Q: What does r²SCAN+rVV10//rev-vdW-DF2 give for the cyclo[CH(SiI₃)CHCHCHCH](a) → cyclo[CH(SiI₂)CHCHCHCH](a) + I(a) step on a Mo₅Si₃(110) slab with Si termination (remark: the same calculation in rev-vdW-DF2 missed its lab check; an earlier saddle may be higher)?
A: The reaction barrier measured from the adsorbed reactant is 0.53 eV and the transition-state energy referenced to the vapor-phase reactant is -1.49 eV.

Task: estimate the PBEsol ΔSCF on r²SCAN+rVV10 geometries result for a Si atom (in Cl5Si2; bonded to 2 Cl and Si, and to P of the surface) of reacted Si2Cl6 (split into Cl5Si2 (on P) and Cl (on In)) on bare InP(110) (coverage 0.68 per nm²) (remark: its lab check passed, but had no case like this; other products may be lower).
Answer: BE(Si 2p3/2) relative to E_vac of the surface prior to adsorption (single-line experimental calibration) 106.91 eV

Task: estimate the rev-vdW-DF2 result for CCHCHC(ads) on O-precovered Rh(211) with an O areal density of 5.6 × 10^14 cm⁻² (slab area 1.07 × 10⁻¹⁴ cm² per cell) (remark: the layer rearranges into a higher form than its reference, and a lower one may exist; the search may have missed a lower arrangement of the layer).
Answer: nearest surface Rh distance from adsorbate C 1.99 Å, maximum C-C bond length within the adsorbate 1.45 Å and adsorbate C–H bond length 1.09 Å

Task: estimate the rev-vdW-DF2 result for an ordered monolayer of the phosphonic acid C11H25O3P (R-PO(OH)2 → RPO3H* + ½ H2, R = undecyl) on bare Pt(111) (5 molecules per nm², 1 per cell) (remark: this kind of calculation missed its lab check; such changes were mostly too negative; includes a rearrangement of the surface).
Answer: work function change upon coating -2.28 eV